At the r2SCAN+rVV10 level, MgCl2/MoS2 bilayer shows a binding energy of 12.2 meV/Å², a spacing of 3.45 Å and an interface dipole of -0.0913 eV.
At the r2SCAN+rVV10 level, TiNBr/SiH bilayer (remark: unreliable, as it has next to no gap) shows a binding energy of 7.68 meV/Å², a spacing of 2.75 Å and an interface dipole of 0.323 eV.
According to r2SCAN+rVV10, ZrSeS on MoSSe has a binding energy of 15.6 meV/Å², a spacing of 3.45 Å and an interface dipole of 0.0711 eV.
At the r2SCAN+rVV10 level, MgBr2/GaS bilayer shows a binding energy of 10.6 meV/Å², a spacing of 3.48 Å and an interface dipole of -0.0541 eV.
At the r2SCAN+rVV10 level, MoSi2N4/HfSeS bilayer shows a binding energy of 16.8 meV/Å², a spacing of 3.29 Å and an interface dipole of -0.0932 eV.
At the r2SCAN+rVV10 level, PtTe2/WSe2 bilayer shows a binding energy of 15.7 meV/Å², a spacing of 3.65 Å and an interface dipole of -0.00941 eV.
At the r2SCAN+rVV10 level, BiOCl/SnSb2Te4 bilayer shows a binding energy of 12.3 meV/Å², a spacing of 3.50 Å and an interface dipole of -0.0220 eV.
According to r2SCAN+rVV10, Mo0.25W0.75Te2/WS2 bilayer has a binding energy of 17.6 meV/Å², a spacing of 3.67 Å and an interface dipole of -0.0468 eV.